Calculated properties

We ran HSE on a Se-site vacancy in Mg2GeSe4 in Pnma (8d site (0.17, 0.52, 0.25)) (remark: further charges may be stable) and found that its transition level (0/2+) above Ev is 0.76 eV and its transition level (0/2+) below Ec is 1.66 eV.

We ran HSE on La incorporated on the Ca sublattice in Ca(SCN)2 in C2/c and found that its transition level (1-/1+) above Ev is 3.48 eV and its transition level (1-/1+) below Ec is 1.12 eV.

When an Al-site vacancy in grossite (CaAl4O7) (8f site, fractional coordinates 0.12, 0.44, 0.74) is calculated with r2SCAN with HSE06 band edges, the double donor level (1+/2+) above Ev is 0.31 eV, the double donor level (1+/2+) below Ec is 5.52 eV, the donor level (0/1+) above Ev is 1.27 eV, the donor ionization energy (0/1+) is 4.56 eV, the acceptor ionization energy (1-/0) is 1.59 eV and the acceptor level (1-/0) below Ec is 4.23 eV.

When a S-site vacancy in Zn3Se2S in Cc is calculated with DD-RSH-CAM, the transition level (0/2+) above Ev is 1.71 eV, the transition level (0/2+) below Ec is 1.60 eV, the transition level (2-/0) above Ev is 2.99 eV and the transition level (2-/0) below Ec is 0.32 eV.

We ran r²SCAN on a complex of Ga incorporated on the Al sublattice and Ge incorporated on the Al sublattice in wurtzite AlN in P6_3mc and found that its transition level (1-/1+) above Ev is 4.16 eV.

We ran HSE on a Sn antisite on the Ba site in BaSnSi3O9 in P-6c2 and found that its acceptor ionization energy (1-/0) is 5.14 eV and its acceptor level (1-/0) below Ec is 0.66 eV.

When Al incorporated on the Ge sublattice in BaGeTeO6 in P-6c2 is calculated with HSE (remark: further charges may be stable), the donor level (0/1+) above Ev is 0.47 eV, the donor ionization energy (0/1+) is 4.48 eV, the acceptor ionization energy (1-/0) is 1.17 eV and the acceptor level (1-/0) below Ec is 3.77 eV.

We ran HSE on a Li-site vacancy in LiBeP in P4/nmm and found that its acceptor ionization energy (1-/0) is 0.03 eV and its acceptor level (1-/0) below Ec is 1.74 eV.